Simulation summary

Task: estimate the DFT-r2SCAN result for orthorhombic Ge₅La (Immm, no. 71).
Answer: per-axis rms displacement of La atoms from equilibrium at 298 K 0.088 Å and per-axis rms displacement of Ge atoms from equilibrium at 298 K 0.112 Å

Task: estimate the r2SCAN+U result for trigonal CsFeMo₂O₈ (P-3, no. 147).
Answer: per-axis rms displacement of Cs atoms from equilibrium at 298 K 0.151 Å, per-axis rms displacement of Fe atoms from equilibrium at 298 K 0.111 Å, per-axis rms displacement of Mo atoms from equilibrium at 298 K 0.109 Å and per-axis rms displacement of O atoms from equilibrium at 298 K 0.148 Å

Task: estimate the r2SCAN+U result for cubic CaCo₄Cu₃O₁₂ (Im-3, no. 204).
Answer: per-axis rms displacement of Ca atoms from equilibrium at 298 K 0.076 Å, per-axis rms displacement of Cu atoms from equilibrium at 298 K 0.055 Å, per-axis rms displacement of Co atoms from equilibrium at 298 K 0.049 Å and per-axis rms displacement of O atoms from equilibrium at 298 K 0.070 Å

Q: What does r2SCAN+U give for monoclinic Ni₂O₄Sr (P2₁/m, no. 11)?
A: The per-axis rms displacement of Sr atoms from equilibrium at 298 K is 0.086 Å, the per-axis rms displacement of Ni atoms from equilibrium at 298 K is 0.062 Å and the per-axis rms displacement of O atoms from equilibrium at 298 K is 0.078 Å.

Q: What does r2SCAN+U give for monoclinic MnO₆PdY₂ (P2₁/c, no. 14)?
A: The per-axis rms displacement of Y atoms from equilibrium at 298 K is 0.070 Å, the per-axis rms displacement of Mn atoms from equilibrium at 298 K is 0.057 Å, the per-axis rms displacement of Pd atoms from equilibrium at 298 K is 0.061 Å and the per-axis rms displacement of O atoms from equilibrium at 298 K is 0.081 Å.

Task: estimate the DFT-r2SCAN result for monoclinic Ga₂InN₃ (Cc, no. 9).
Answer: per-axis rms displacement of In atoms from equilibrium at 298 K 0.066 Å, per-axis rms displacement of Ga atoms from equilibrium at 298 K 0.062 Å and per-axis rms displacement of N atoms from equilibrium at 298 K 0.067 Å

Task: estimate the DFT-r2SCAN result for CdBe2Se3 (Fdd2).
Answer: per-axis rms displacement of Cd atoms from equilibrium at 298 K 0.112 Å, per-axis rms displacement of Be atoms from equilibrium at 298 K 0.102 Å and per-axis rms displacement of Se atoms from equilibrium at 298 K 0.089 Å

Q: What does r2SCAN+rVV10 give for CdGa2Cl8 (C2/m)?
A: The per-axis rms displacement of Cd atoms from equilibrium at 298 K is 0.180 Å, the per-axis rms displacement of Ga atoms from equilibrium at 298 K is 0.161 Å and the per-axis rms displacement of Cl atoms from equilibrium at 298 K is 0.185 Å.